DFT results

Compound	Symmetry	Functional	Bulk elastic modulus [GPa]
HoErWB6	P6mm	r2SCAN+rVV10	226